First-principles data

[r2SCAN] Sr3GeO5 (P-43m): C11 = 118 GPa, C12 = 76.7 GPa, C44 = 48.4 GPa
[r2SCAN+rVV10] monoclinic Rb2PoSe4 (C2/m, No. 12), evaluated at temperature T = 300 K: lattice heat conductivity = 0.95 W/mK, lattice thermal conductivity without isotope scattering = 0.95 W/mK, polycrystalline lattice thermal conductivity (100 nm grain size) = 0.80 W/mK, lattice component of thermal diffusivity = 0.76 mm²/s, isochoric volumetric heat capacity = 1.24 MJ/(m³ K), heat-capacity-weighted anharmonic linewidth (% of frequency) = 3.1
[r2SCAN+rVV10] RbVP2S7 (C2), at 600 K: median group speed of heat-carrying modes in the direction of best heat conduction = 1.3 km s⁻¹, median heat-carrier lifetime in the most thermally conductive direction = 0.65 ps
[r2SCAN] orthorhombic CuBSeS (I2_12_12_1, No. 24), evaluated at temperature T = 600 K: third- to second-order force ratio F_3/F_2 in percent at classical thermal displacements = 22, percentage contribution of four-phonon processes to the scattering of heat-carrying phonons = 13, coherences' conductivity κ_C as a percentage of total lattice thermal conductivity = 7